Within SevenNet-0 (machine-learned potential), ZnNiTe2 (P-3m1) is found to have a frequency of the lowest Γ-point optical mode (negative values denote imaginary frequencies) of 31.56 cm⁻¹.
Within optB88-vdW, hexagonal-diamond Ge (P63/mmc) (at 4.5 GPa) is found to have a frequency of the lowest Γ-point optical mode (negative values denote imaginary frequencies) of 43.20 cm⁻¹.
Within r²SCAN+rVV10, MoO3-II (P21/m) (+1.6% uniaxial strain along [010], other dimensions held) is found to have a frequency of the lowest Γ-point optical mode (negative values denote imaginary frequencies) of 99.52 cm⁻¹.
Within PBEsol, orthorhombic perovskite BaTiO₃ is found to have a frequency of the lowest Γ-point optical mode (negative values denote imaginary frequencies) of -75.51 cm⁻¹, an average ε∞ of 6.028 and a static refractive index n(0) averaged over directions of 2.455. When BaTiO3 (Amm2) is measured, the refractive index is 2.395 (orthorhombic, at 589 nm, least principal value). When BaTiO3 (P4mm) is measured, the electronic permittivity is 5.76 (approximate, square of visible refractive index 2.4).
Mg₄AlSb (R3̄m, rhombohedral) was studied in PET-OMAD-S (machine-learned potential), where its frequency of the lowest Γ-point optical mode (negative values denote imaginary frequencies) equals 72.19 cm⁻¹.
MgZn₂SeTe₂ (Cm, monoclinic) was studied in MACE-MPA-0 (machine-learned potential), where its frequency of the lowest Γ-point optical mode (negative values denote imaginary frequencies) equals 38.66 cm⁻¹.
Within LDA, ReSSe (P6̄m2, hexagonal) is found to have a frequency of the lowest Γ-point optical mode (negative values denote imaginary frequencies) of 31.28 cm⁻¹.
Within AM05, half-Heusler ThPtSn is found to have a frequency of the lowest Γ-point optical mode (negative values denote imaginary frequencies) of 113.5 cm⁻¹ and a linear birefringence (e-ray index minus o-ray index) of 0.000.